First-principles data

crystal, space group, case, theory, result, observed
tetragonal AuCu2TaTe4, #111, "temperature: 900, bands: hse06, carriers: electrons, doping: 19", "strained cells' levels (r2SCAN, without spin-orbit coupling)", electron deformation potential 1.9 eV, -
monoclinic Po2Te, #12, -, DFT (r2SCAN), modulus of rigidity 15 GPa; Young's modulus E 39 GPa, -
tetragonal CaCu2NaO4, #139, -, DFT (r2SCAN), mass density 4.71 g/cc; energy relative to the most stable decomposition products 104 meV atom⁻¹; crystal binding energy relative to isolated atoms 4.27 eV atom⁻¹; total density of states (TDOS) at EF 0.33 per eV per atom, -
triclinic BiKO6SrTe, #2, -, DD-r2SCANH with spin-orbit coupling, offset of the lowest direct gap above the band gap computed with DD-r²SCANH 1.10 eV, -
rocksalt yttrium nitride, #225, -, hybrid DFT (HSE06), "frequency of the highest optical mode at Γ calculated with the HSE06 hybrid functional, neglecting LO–TO splitting 199 cm^-1; HSE06 integrated intensity of the strongest infrared band 4093 km/mol per formula unit; total IR intensity per unit volume (HSE06) 140.68 km/mol per Å³; relative contribution of the most intense peak to the total infrared intensity at the HSE06 level 100 %; HSE06 frequency of the most intense IR mode 199 cm^-1", -
tetragonal CuOTl, #142, -, r2SCAN+U, modulus of rigidity 7 GPa; Young's modulus E 20 GPa, -
orthorhombic niobium dioxide, #62, -, DFT (r2SCAN), computed VBM–CBM gap 0.0 eV, NbO2 (I41/a): band gap 0.88 eV
orthorhombic As8CdGa6Li2Zn, #25, -, r2SCAN+rVV10, mass density 5.27 g/cc; energy relative to the most stable decomposition products 38 meV atom⁻¹; crystal binding energy relative to isolated atoms 3.17 eV atom⁻¹, -
monoclinic LaS6Sc4, #5, -, r2SCAN+rVV10, net magnetization 0.0 μB per atom, -
rhombohedral BBe7Li2Pd2, #160, -, DFT (r2SCAN), net magnetization 0.0 μB per atom, -
triclinic Mg2O6TaTi, #1, -, "a learned potential, quasi-harmonic to first order, on a structure that the potential relaxed and DFT didn't", "direction-averaged linear CTE at 300 K (MLIP) 6.5 ×10⁻⁶ K⁻¹; mean αL (ML potential, 300–1000 K) 8.1 ×10⁻⁶ K⁻¹; average Grüneisen parameter at 300 K from a machine-learning potential 1.12; thermal pressure coefficient at 300 K from a machine-learning potential 3.19 MPa/K", -
tetragonal As2CaSi, #122, -, DFT (r2SCAN), mass density 3.75 g/cc; energy relative to the most stable decomposition products 74 meV atom⁻¹; crystal binding energy relative to isolated atoms 3.81 eV atom⁻¹, -